DFT results

Compound, Symmetry, Case, Theory, Remark, Result
amorphous SiO₂ surface bearing 4.1 OH per square nanometre, -, "etch step (*O)2Si(OH)2 + HF(g) + H2O(g) → (*O)SiF(OH)2 + *OH + H2O(g) (HF breaking the Si-O back bond, with H2O as the proton's relay), 1.45 nm² cell, Si site starting with 1.60, 1.63, 1.64 and 1.64 Å bonds to O", transition-state theory on r2SCAN+rVV10, "this method missed its lab check on barriers; one patch of a glass that a learned potential made; one site of one small amorphous model; the surface is metastable, as it has a lower form", "log10 of the rate coefficient in s⁻¹ for crossing the activation barrier from the adsorbed state, 25 °C -1.8; log10 of the rate coefficient in s⁻¹ for crossing the activation barrier from the adsorbed state, 250 °C 3.8; log10 of the rate coefficient in s⁻¹ for crossing the activation barrier from the adsorbed state, 600 °C 6.8"
corundum (Al₂O₃), -, "C_O–Ga_Al complex, charge +3, C1 symmetry, local vibrational mode: the highest of 2", HSE06 at r2SCAN's lattice, "its lab check passed, but had no case like this", harmonic frequency 1115 1/cm
wurtzite GaN, #186, "Mg_Ga–Mg_Ga complex, charge -1, spin 1/2, about Cs symmetry, nucleus: Ga with 4 N at 1.93 to 1.95 Å, 1.93 Å from the atom with the most spin, mean of 2 alike", DFT-HSE06, the isotropic part lacks core polarization, A_iso(⁶⁹Ga) -95.9 MHz; Ga-69 dipolar hyperfine constant A_dip (A∥ = A_iso + 2A_dip) -1.74 MHz
InN (space group P63mc) doped with 2.0×10²¹ cm⁻³ Sn (6.25% of the In sublattice), -, "neutral dopants in a periodic supercell, undoped r2SCAN lattice parameters, without SOC", LAK on r2SCAN geometries, not checked against measurements, height of the Fermi level above the conduction band bottom in the undoped crystal with the same free-electron density and a uniform neutralising background 2.031 eV
bixbyite In₂O₃, -, Ptᵢ, DFT-HSE06, "a lower state may be missing; spin-orbit coupling matters here, and is left out; less sure for a partly filled d or f shell; the host's gap may be too narrow; this method missed its lab check", (2+/4+) defect level above the top of the valence band 1.27 eV; (2+/4+) defect level below the bottom of the conduction band 1.34 eV
"aqueous-phase first transition state for Si-N bond cleavage of Si(CH₃)₂(NH₂)-NHSiH₃, a SiCN cluster model, by HF₂⁻ in the presence of NH₄⁺", -, "3 further explicit waters, etchant at 1 mol/L, its parts already together, associative path; at this point: Si-F forms", ωB97M-V/SMD//B3LYP-D4, -, Wiberg index of the scissile Si–N bond to the leaving group 0.84; intrinsic atomic orbital (IAO) charge on the Si center 1.60 e; IAO partial charge of the leaving nitrogen atom -1.19 e; Wiberg bond index (WBI) for the incipient Si–F bond 0.10
"Ru(0001), with a quarter layer of O in hcp hollows (2×2)", -, "band of the Hf-O stretch of O bonded to Hf and two Ru (one mode per cell) at the reacting site after the step HfCl4 → HfCl3* + Cl*, 1.0 nm² cell", rev-vdW-DF2, such values missed their lab check in r2SCAN+rVV10; the product may have lower forms, harmonic vibrational frequency 563 1/cm
"Si dangling-bond defect (one Ge, one O and one Si neighbor) after Cl addition near the boundary between HfO₂/SiO₂ and Si₀.₅Ge₀.₅(001) strained to the Si lattice parameter", -, "interface 4: lower (001) face of Si₀.₅Ge₀.₅ abutting SiO₂, 0.4 Å into Si₀.₅Ge₀.₅", HISS, one site in one model; shallow levels aren't counted; a lower structure may be missing, defect charge q stable over the whole Si₀.₅Ge₀.₅ bandgap 0.00 e
monoclinic HfO2, P21/c, "S on O's site next to interstitial Cu, charge +2, spin 1/2, on the O site with 3 Hf at a mean 2.08 Å, about C1 symmetry, nucleus: Hf with 7 O at 2.04 to 2.20 Å, 3.0 Å from the atom with the most spin", DFT-HSE06, hardly checked against measurements for such a metal; the isotropic part lacks core polarization, principal component of A(¹⁷⁷Hf) with the smallest absolute value -2.91 MHz; ¹⁷⁷Hf HFC principal value A_ii (second largest in magnitude) -3.64 MHz; largest-magnitude principal value of the ¹⁷⁷Hf hyperfine tensor -3.84 MHz
a-InGaO (In:Ga = 2:1), -, "In atom (bonded to 5 O; 3.12 Å from the defect) at an O vacancy holding two H (charge 0; as two H on metals; the missing O was bonded to 4 In; nearest metals In at 2.2 Å, In at 2.2 Å, In at 2.3 Å, In at 2.4 Å and Ga at 3.7 Å)", DFT-r2SCAN, not checked against measurements; a learned potential made the glass; with the core hole its sign may differ, initial-state contribution to the In 1s binding energy shift from the average over In atoms in the defect-free film -0.29 eV; initial-state chemical shift of the In 1s XPS binding energy from the same atom's defect-free value 0.08 eV
bare Rh(111), -, "ordered monolayer of C6H6O (R-OH → RO* + ½ H2, R = phenyl), 3.22 molecules per nm², 1 per cell", rev-vdW-DF2, not checked against measurements, "energy of reaction per attached molecule starting from the unfunctionalised substrate and the gas (negative if downhill) -0.79 eV; ΔE_rxn per unit area (vs uncoated surface + gas, negative if exothermic) -2.5 eV/nm²; substrate work function before coating 5.46 eV"
outward hopping of O atoms at the RuAl(110) surface with Al/Ru termination, -, "10.5 at./nm² of adsorbed O (8 per simulation cell), weakest-bound atom migrating from the deeper (2.15–4.3 Å) to the shallower (≤ 2.15 Å) subsurface region, most stable site in each, others as surface spectators", r2SCAN+rVV10 + harmonic transition-state theory on rescaled rev-vdW-DF2 geometries and vibrations, not checked against measurements; the slab may have a lower magnetic state, log10 of the rate coefficient in 1/s at 200 °C 0.6; log10 of the rate coefficient in 1/s at 300 °C 2.8; log10 of the rate coefficient in 1/s at 400 °C 4.3
4H-SiC, -, "Re_Si, most favourable atomic arrangement for each defect charge", DFT-r2SCAN, not checked against measurements, "trace of the relaxation volume tensor for q = +1, E_F at the VBM 6.2 Å³; defect relaxation volume in charge state +1 at E_F = E_CBM 6.6 Å³; biaxial strain coefficient of the formation energy ((001) plane, tensile strain positive) in charge state +1, Fermi energy at the valence-band maximum -217 meV/%; rate of change of formation energy with axial tensile strain, stress applied along [100] only, charge +1, electron chemical potential at the valence band maximum -87 meV/%"
cleavage of the V–O bond by HF in water for the VO(OH)₂-OVO(OH)₂ cluster model of V₂O₅, -, "3 additional explicit water molecules, 1 M etchant, alternative to the lowest pathway found, incoming group binds to the metal first", LC-ωPBE-D3(BJ)/SMD//B3LYP-D4, "this method missed its lab check; the metal has fewer neighbors than in many solids, so may react far more easily than its film; the metal may hold too few waters; ωB97M-V's barriers on metals are below measured ones; forms with a further bridge, which can be much lower, were left out", "overall free-energy barrier ΔG‡ (25 °C, largest climb from the reactants or any earlier minimum) 54.6 kJ mol⁻¹"
reaction N₂H₄* + Br* → NH₂NH* + HBr* on Mo(321) precovered with 6.3 Br per nm², -, supercell area of 1.11 nm², rev-vdW-DF2, not checked against measurements, reaction energy with each species adsorbed separately 1.20 eV
Ge, #227, "periodically ordered alloy containing 1 Bi_Ge per 16 Ge lattice sites, cell formula Ge₁₅Bi, SG F4̄3m, charge 0, tensile axis [111], other σ_ij = 0", DFT-PBEsol, not checked against measurements; earlier instabilities weren't tested, ideal strength in tension (first peak of the true stress vs. strain curve) 10.9 GPa; engineering tensile strain at peak stress 17.5 %; change in ideal tensile strength relative to the pure host -19.9 %
ZrHfO₄, #7, "Ta_Hf–Hᵢ complex, polar orthorhombic phase, Hf and Zr in alternate (001) planes, charge +1, spin 1/2, about C1 symmetry, nucleus: H with 1 O at 0.98 Å, 1 Zr at 2.42 Å and 1 Hf at 2.44 Å, part of the defect, 2.74 Å from the atom with the most spin", DFT-HSE06, this charge is never the stable one, A_iso(¹H) 2.42 MHz; axial component b of the ¹H hyperfine tensor (with A∥ = a + 2b) 4.78 MHz; atomic spin population (Voronoi partitioning) 0.021 electrons; s-projected spin magnetization within the atom's PAW sphere 0.001 electrons
Al(CH3CH(CH2)CH3)3Cl adsorbed on Al-terminated Ni2Al3(10-11), -, -, r2SCAN+rVV10//rev-vdW-DF2, the same calculation in rev-vdW-DF2 missed its lab check, "formation energy relative to Al(s), CH₄(g), HCl(g) and H₂(g) 5.22 eV"
clean Cu(111) surface, -, "F atom (bonded to 3 Cu of the surface) of the adsorbed product of the step MoF6 → MoF5* + F*, coverage 1.14 × 10¹⁴ cm⁻²", PBEsol ΔSCF on r2SCAN+rVV10 geometries, "its lab check passed, but had no case like this; may be in another magnetic state; the product may have lower forms", "E_B(F 1s) (E_F = 0, calibrated to one experimental line) 682.94 eV"
O vacancy with added H and OH near the interface of SiO2 on Si(001) (model 3), -, "d_int = 0.3 Å (in Si, from interface #1)", DFT-HSE06, one site in one model, net spin magnetic moment in charge state 0 0.00 μB
monoclinic Ga₂O₃, -, "Be_Ga–Va_O complex, charge: 0 e, spin: 1/2, sites: Ga (CN 4, avg. Ga–O 1.84 Å) and O (CN 3, avg. O–Ga 1.91 Å), point group: ~Cs", PBEsol on HSE06 geometries, this charge is never the stable one, total spin population on the Be atoms 0.03 electrons; total spin population on the Ga atoms 0.51 electrons; total spin population on the O atoms 0.46 electrons
"aqueous etching of the B–O linkage of the cluster B(OH)F-OSi(OH)₃, modelling borosilicate glass, by two HF molecules", -, "associative reaction path, 1 M etchant as a preformed complex, 3 added explicit waters", ωB97M-V/C-PCM//B3LYP-D4, this method missed its lab check, free energy of the pre-reaction complex with respect to the isolated reactants at 25 °C 24.6 kJ mol⁻¹; free energy of TS1 (B–F formation with H transfer) relative to the isolated reactants at 25 °C 49.2 kJ mol⁻¹; free energy of the adduct intermediate relative to the isolated reactants at 25 °C 0.5 kJ mol⁻¹; ΔG of the product complex vs. separated reactants (25 °C) -23.5 kJ mol⁻¹
C, #227, "Mg_C–O_C complex, charge -1, spin 1/2, about Cs symmetry, nucleus: C with 4 C at 1.53 to 1.54 Å, 3.7 Å from the atom with the most spin, mean of 2 alike", r2SCAN on HSE06 geometries, in a test radical the isotropic part was over 25% off the all-electron value, "isotropic ¹³C hyperfine coupling constant 13.3 MHz; dipolar part of the ¹³C hyperfine interaction, (A∥ − A_iso)/2 1.54 MHz"
a-GaZnO (Ga:Zn = 1:2), -, "Zn atom (bonded to 4 O; 3.72 Å from the defect) at an O vacancy holding one H (charge +1; as H on metal; the missing O was bonded to 2 Ga and 1 Zn; nearest metals Ga at 2.1 Å, Zn at 2.3 Å, Ga at 2.4 Å, Ga at 3.0 Å and Zn at 3.2 Å)", HSE06 on r2SCAN geometries, such values missed their lab check; a learned potential made the glass; includes a lasting rearrangement of the glass, ⁶⁷Zn quadrupole coupling C_Q (eQV_zz/h) 33.0 MHz